Calculated properties

## Li4H8O4Br3Cl (space group No. 6)
DFT-PBEsol results
unit cell dimension a: 5.527 Å
cell length b: 7.697 Å
unit cell dimension c: 5.578 Å
β (conventional cell): 91.05 degrees

## SnPbO2 (space group No. 119)
rVV10 results
unit cell dimension a: 7.943 Å
unit cell dimension c: 10.01 Å
theoretical density: 7.527 g/cm3
mean distance to the closest neighbouring atom: 2.267 Å
mean spacing of neighbouring layers: 5.006 Å

## ordered Sc0.6Al0.4N (space group No. 166), Mg_Al, 25% Mg
DFT-PBE results
unit cell dimension a: 3.104 Å
unit cell dimension c: 37.95 Å
average bond length at the dopant site (6 nearest neighbors): 2.252 Å
atomic volume change ΔΩ/Ω0: 2.340 %

## PtK2Cl4 (space group No. 123), Sb_Pt, 25% Sb
DFT-PBE results
unit cell dimension a: 7.293 Å
unit cell dimension c: 4.130 Å
average bond length at the dopant site (4 nearest neighbors): 2.644 Å
atomic volume change ΔΩ/Ω0: 1.736 %

## ordered CuIn0.5Ga0.5O2 (space group No. 10)
DFT-PBEsol results
unit cell dimension a: 5.450 Å
cell length b: 3.127 Å
unit cell dimension c: 6.015 Å

## Bi2Te2S (space group No. 160)
PBE+D3(BJ) results
unit cell dimension a: 4.264 Å
unit cell dimension c: 29.08 Å
theoretical density: 7.671 g/cm3
mean distance to the closest neighbouring atom: 2.971 Å
mean spacing of neighbouring layers: 9.694 Å
measured: Bi2Te2S (tetradymite, R-3m): density 7550 kg/m³

## TiTaAl6 (space group Cmmm), Mg substituting for Ti, 1 in 4
DFT-PBEsol results
unit cell dimension a: 5.452 Å
cell length b: 8.511 Å
unit cell dimension c: 5.444 Å
average bond length at the dopant site (12 nearest neighbors): 2.880 Å
atomic volume change ΔΩ/Ω0: 1.239 %

## cubic AlF3, Zn_Al, 11.1% Zn
DFT-PBEsol results
unit cell dimension a: 3.645 Å
average bond length at the dopant site (6 nearest neighbors): 1.934 Å
atomic volume change ΔΩ/Ω0: 2.597 %